Simulation summary

Calculations on wurtzite GaN (P63mc) with DFT (PBEsol) yield a softest optical mode frequency at q = 0 (negative if unstable) of 137.9 1/cm, an average electronic part of the relative permittivity of 5.835 and a long-wavelength index of refraction (isotropic average) of 2.416. When it is measured, the electronic permittivity is 5.4 (wurtzite) and the refractive index is 2.29 (300 K, infrared). Calculations on AlBNSb (P6̄m2) with PBE+D3(BJ) yield a G_H of 31.52 GPa, a VRH-averaged elastic modulus E of 82.20 GPa, an elastic modulus C11 of 306.9 GPa, an elastic modulus C12 of 134.0 GPa, an elastic modulus C13 of 6.86 GPa and an elastic modulus C33 of 38.38 GPa. Calculations on Co₂Sn₂Zr (I4/mmm) with AM05 yield a D(E_F) of 0.748 states/eV per atom. Calculations on MnCoP (Pnma) with DFT (LDA) yield a near-Fermi-level density of states (DOS, window half-width ≈ 0.4 eV) of 0.492 states/eV per atom, a degree of spin polarisation around E_F of -20.32 % and a maximum site-projected spin moment of 2.836 Bohr magnetons. Calculations on RuAl (P213) (on the lattice of RuSi) with DFT (r2SCAN) yield a near-Fermi-level density of states (DOS, window half-width ≈ 0.2 eV) of 0.644 states/eV per atom. Calculations on In₂N₅Sc₂Y (R3m) (biaxial ε_∥ = -1%, (0001) plane) with DFT (PBEsol) yield a theoretical electronic band gap of 1.06 eV. With DFT (PBEsol), we obtain for MgNi₂O₃ (P3̄m1) (remark: doubtful: the gap is so narrow that the bands may be inverted) a CBM effective mass of 1.06 mₑ. Calculations on In₂LaO₆Sb (P3̄m1) with DFT (PBEsol) yield a cell parameter a of 3.742 Å, a unit-cell parameter c of 12.38 Å, a density of 6.483 g/cc, an average nearest-neighbor distance of 2.167 Å, a min. In–1NN distance of 2.097 Å and a longest In bond length in the first coordination shell of 2.160 Å.